First-principles data

Pt2BiSbAs2 (#4)
functional: DFT (PBEsol)
DOS within ~0.4 eV of E_F: 0.194 states/eV per atom
alloy formation enthalpy from the P213 parent compounds PtSbAs and PtBiAs: 7.383 meV per atom

Zr2AlSi2 (#71)
functional: DFT-LDA
remark: doubtful: it includes the strain energy of another functional's geometry
heat of formation: -0.80 eV/atom

ferroelectric LiNbO3 (R3c), Bi substituting for Li, 1 in 8
functional: mBEEF
remark: doubtful: it includes the strain energy of another functional's geometry
ΔE_sub: 6.80 eV

Ga2Al2PAs3 (#8), Va_Al⁰ (next to 2 As and 2 P), 32-atom cell, from the pure elements
functional: SevenNet-l3i5 (machine-learned potential)
E_form: 3.03 eV

Cr3CN (#63), (110) surface, 10.5 Å film
functional: DFT-LDA
work function Φ: 4.50 eV

In3Ga3AlAs7 (#1), Al_Ga⁰ (site 2 of 3), 28-atom cell, from the pure elements
functional: PET-OMAD-S (machine-learned potential)
E_form: -0.24 eV

NiAl5, (110) film, about 8 Å thick, with Ti for the outermost Al
functional: MS-B86bl
net spin moment: 0.26 μ_B/atom

diplatinum silicide (Pt2Si) (#139), Cd_Si, 1 in 8
functional: DFT (PBEsol)
remark: doubtful: the cell's symmetry or starting geometry may have kept it from a lower structure
DOS within ~0.4 eV of E_F: 0.362 states/eV per atom

Ta2Ir2AlSb (#122)
functional: DFT (PBEsol)
heat of formation: -0.57 eV/atom

Sr5As3 (#193)
functional: optB88-vdW
DOS within ~0.4 eV of E_F: 0.248 states/eV per atom

Co3RhPt2Al8 (#8)
functional: TM
remark: doubtful: it includes the strain energy of another functional's geometry
alloy formation enthalpy from the R-3m parent compounds Co2PtAl4 and Rh2PtAl4: 4.724 meV per atom

Al4P2AsSb (#38), Sb_P⁰, 48-atom cell
functional: HSE06 hybrid DFT
calculated maximum gap around the Fermi energy: 1.106 eV
calculated energy gap between occupied and unoccupied states: 1.106 eV